Task: estimate the HSE06 result for C-doped Pca2₁ HfO2 with C substituting on 1.56% of the anion sublattice and compensating O vacancies on 1.56% of O sites (stress-free, Hf32CO62 cell, single domain, axis 1 the long one and 3 along the polarization as counted from fluorite) (remark: not checked against measurements).
Answer: stiffness coefficient C11 365 GPa, stiffness coefficient C22 429 GPa, stiffness coefficient C33 428 GPa, stiffness coefficient C23 138 GPa, stiffness coefficient C13 108 GPa and stiffness coefficient C12 141 GPa